Calculations on Mo$_{Ir}$ (site 2 of 2) in TaIr [Pmma, no. 51] (1 out of 12) with HSE06 hybrid DFT (remark: doubtful: the cell, or its vacuum, may be too small for this result) yield a DOS near E$_F$ (about ±0.4 eV) of 0.503 states/eV per atom.

Calculations on a neutral Se vacancy (site 1 of 2) in SnSSe [R3m] (24-atom cell, from the pure elements) with DFT-LDA yield an E$_f$ of 1.2 eV.

With DFT (PBEsol), we obtain for the (010) surface of CsNa2F3 [Immm] (6.9 Å film) a theoretical energy gap of 4.8 eV.

Calculations on F$_{O}$ (next to 2 Pt) in Ca$_2$PtO$_4$ [Pbam, no. 55] (1 out of 16) with r2SCAN meta-GGA yield a theoretical largest energy gap near the Fermi level of 0.738 eV and a theoretical energy of the lowest unoccupied state relative to the highest occupied state of 0.738 eV.

With DFT (PBEsol), we obtain for the (100) facet of BaAg$_2$Sn$_2$ [I4/mmm, no. 139] (film thickness 9.6 Å) a vacuum work function of 3.8 eV.

Calculations on neutral O$_{i}$ in BaCa$_2$Zn$_2$Ga$_2$ [R$\bar{3}$m, no. 166] (28-atom simulation cell, with respect to the elemental phases) with DFT (PBEsol) yield an E$_f$ of -4.8 eV.

Calculations on W3Mo3Al2 [Pmm2] with DFT (PBEsol) yield a Debye temperature from elastic constants of 452.9 K.

With DFT-LDA, we obtain for the (10-10) surface of Ca3STe2 [P63/mmc] (7.3 Å film) (remark: doubtful: the cells may differ in a second way, such as a distortion that only some of them made, so their differences needn't come from the stated change) an electron affinity χ of 3.7 eV.

With DFT (PBEsol), we obtain for the (10$\bar{1}$1) facet of Sc$_2$Se [P6$_3$/mmc, no. 194] (film thickness 8.9 Å) a DOS near E$_F$ (about ±0.2 eV) of 1.187 states/eV per atom.

With evGW0@PBEsol, we obtain for Al2TeSe4 [I4/m] a theoretical largest energy gap near the Fermi level of 2.414 eV and a theoretical energy of the lowest unoccupied state relative to the highest occupied state of 2.414 eV.

Calculations on Nb$_{Ti}$ in Ti$_2$In$_5$ [P4/mbm, no. 127] (1 out of 8) with r2SCAN+SOC (remark: doubtful: it includes the strain energy of another functional's geometry) yield a substitution energy E$_{sub}$ of 0.2 eV.

Calculations on a two-dimensional crystal of Re$_2$SSe$_2$Te [P$\bar{1}$, no. 2] (2 ML) with LAK yield a valence band maximum below the vacuum level of 5.2 eV.

With HSE06 hybrid DFT, we obtain for a (100) film of Ba2TiSe4 (about 7 Å thick (on the ordered crystal's own axes)) (remark: doubtful: this k-mesh is coarse for a metal) an electron affinity χ of 4.1 eV.

With GAM, we obtain for Pt substituting for Ag (site 1 of 3) in Ag5In3 [Cmmm] (1 in 20) (remark: doubtful) a substitution energy E$_{sub}$ of -0.4 eV.

With r2SCAN+D3(BJ), we obtain for Cu$_2$V$_2$O$_7$ (copper divanadate) [Fdd2, no. 43] (remark: not the ground state) a magnetization M of 0.2 μB/atom.

Calculations on Cu$_{Co}$ in CoNi$_3$Al$_4$ [C2/m, no. 12] (1 out of 4) with DFT (PBEsol) yield a cell length a of 5.704 Å, a unit-cell edge length b of 11.45 Å, a length of lattice vector c of 2.869 Å, an average bond length at the dopant site (8 nearest neighbors) of 2.499 Å and a relative variation of the volume per atom of 0.728 %.